Calculated properties

formula  case  functional  remark  result
HF-aided water scission of the Si-O bond in Si(OH)<sub>3</sub>-OH, in the aqueous phase  associative pathway, 3 additional explicit waters, etchant concentration 1 mol/L  r²SCAN-D4/SMD//B3LYP-D4  this method missed its lab check; the change with temperature is unreliable  log10 of the reaction rate per bond in 1/s from the Eyring equation at 80 °C with 1 M etchant 0.6
amorphous gallium zinc oxide with an atomic Ga:Zn ratio of 1:1  O atom (bonded to 1 Ga and 3 Zn at 1.91 to 2.08 Å), sample 7, generated by quenching, no defect introduced  r²SCAN  such values missed their lab check; a learned potential made the glass  C_Q (e²qQ/h) of ¹⁷O 1.67 MHz; electric field gradient asymmetry parameter 0.82
In-Ga-Zn oxide (amorphous, 10:1:1 metal atomic ratio)  In atom (bonded to 4 O; to 5 O without the defect; 2.46 Å from the defect) at an O vacancy (charge 0; the missing O was bonded to 2 In, 1 Ga and 1 Zn; nearest metals In at 1.4 Å, Ga at 1.7 Å, In at 2.5 Å, Zn at 2.6 Å and In at 3.5 Å)  HSE06 on r²SCAN geometries  such values missed their lab check, which had only other elements; a learned potential made the glass  quadrupole coupling constant C_Q of ¹¹⁵In -208 MHz
β-Si<sub>3</sub>N<sub>4</sub>(0001) slab with 6.0 NH<sub>2</sub> and 6.0 NH surface sites per nm²  reaction N-Zr(NMe2)3* + N2H4 → N-Zr(NMe2)2(NHNH2)* + HNMe2 (co-reactant's ligand exchange; following N-H* + Zr(NMe2)4 → N-Zr(NMe2)3* + HNMe2; the grafted Zr is bonded to one NH and one NH2 of the surface), 1.50 nm² supercell  r²SCAN+rVV10  not checked against measurements  reaction energy from separated reactants to separated products -0.16 eV; final-state energy with the by-product desorbed, referenced to the isolated reactants (best site found) -0.37 eV; net energy change for adsorption plus surface reaction, starting from separated reactants and excluding product desorption -0.30 eV; volatile by-product desorption energy 0.14 eV